| crystal | space group | theory | spin polarisation of current [%] |
|---|---|---|---|
| RbCuTiTe2Se | P21/m | r2SCAN+rVV10 | 2 |